DFT results

Task: estimate the r²SCAN+rVV10 with HSE06 band edges result for hexagonal boron nitride (0001) with a rhombohedral gallium oxide (0001) overlayer.
Answer: valence-band edge of Ga₂O₃ above that of BN -0.05 eV and conduction-band edge of Ga₂O₃ above that of BN -0.94 eV

Task: estimate the r²SCAN+rVV10 with HSE06 band edges result for hexagonal calcium monophosphide (10-10) with a β-ZrMo₂O₈(001) overlayer.
Answer: valence-band edge of ZrMo₂O₈ above that of CaP -4.16 eV and conduction-band edge of ZrMo₂O₈ above that of CaP -0.86 eV

Q: What does r²SCAN give for an Er₃Si₅/silicon(111) Schottky junction, with Zr segregated at the interface?
A: The interfacial energy per unit area (γ_int) is -0.19 J/m².

Task: estimate the r²SCAN+rVV10 result for rhombohedral arsenic(0001)/orthorhombic Fe₃Al₂Si₄(010).
Answer: W_sep 1.96 J/m², shortest nearest-neighbor distance across the interface 2.30 Å and V_CPD 0.38 eV

Task: estimate the r²SCAN+rVV10 result for orthorhombic Pd₂B(010)/cubic RbHgF₃(110) (remark: this method failed a lab check: work of separation).
Answer: W_sep 1.75 J/m²

Q: What does r²SCAN+rVV10 with HSE06 band edges give for the Cu₃Au(111)–Sn-terminated calcium stannate (010) interface?
A: The Ec − EF at the interface is 1.50 eV.

Q: What does r²SCAN+rVV10 with HSE06 band edges give for tetragonal AlInP₂(001) [zincblende (100)] with a tetragonal zinc tin phosphide (100) overlayer, lattice match 3 (remark: not checked against measurements)?
A: The valence-band edge of ZnSnP₂ above that of AlInP₂ is 0.33 eV and the conduction-band edge of ZnSnP₂ above that of AlInP₂ is -0.14 eV.

Q: What does r²SCAN+rVV10 with HSE06 band edges give for C2/m NbAs2(001) on Pnma Sb2S3(100) (remark: this method failed a lab check: a barrier's change between two metals on one substrate)?
A: The Ec − EF at the interface is 0.71 eV and the EF − Ev at the interface is 1.07 eV.

Q: What does r²SCAN+rVV10 with HSE06 band edges give for rhombohedral molybdenum diboride (01-12) on a zircon-type yttrium orthovanadate (100) substrate (remark: this method failed a lab check: a barrier's change between two metals on one substrate)?
A: The Ec − EF at the interface is 0.37 eV and the EF − Ev at the interface is 4.08 eV.

Q: What does r²SCAN+rVV10 give for body-centered cubic molybdenum(110)/trigonal magnesium chloride (0001) (remark: this method failed a lab check: work of separation)?
A: The W_sep is 0.28 J/m².

Task: estimate the r²SCAN+rVV10 with HSE06 band edges result for R-3m CdCN2(01-12) on P42/mnm GeO2(110).
Answer: valence-band edge of CdCN₂ above that of GeO₂ 1.20 eV and conduction-band edge of CdCN₂ above that of GeO₂ 1.05 eV

Task: estimate the r²SCAN+rVV10 result for Pa-3 PdSb2(100) on P4/nmm LaOCl(001) (remark: this method failed a lab check: work of separation).
Answer: W_sep 0.24 J/m²

Q: What does r²SCAN+rVV10 give for cubic LaPb₃(110)/rhombohedral germanium telluride (11-20)?
A: The shortest nearest-neighbor distance across the interface is 2.79 Å and the interfacial dipole energy is -1.17 eV.

Task: estimate the r²SCAN+rVV10 result for orthorhombic copper diselenide (010)/hexagonal zinc oxide (11-20).
Answer: shortest nearest-neighbor distance across the interface 2.56 Å and interfacial dipole energy -0.47 eV

Q: What does r²SCAN with HSE06 band edges give for a TaSn₂/diamond(001) Schottky junction (remark: this method failed its lab check)?
A: The Ec − EF at the interface is 4.12 eV and the EF − Ev at the interface is 1.18 eV.

Task: estimate the r²SCAN+rVV10 result for the cobalt(0001)–N-terminated molybdenum mononitride (11−20) interface (remark: this method failed its lab check).
Answer: W_sep 2.29 J/m², adhesion work (no more than twice the surface energy of the metal) 2.29 J/m² and equilibrium contact angle 96 °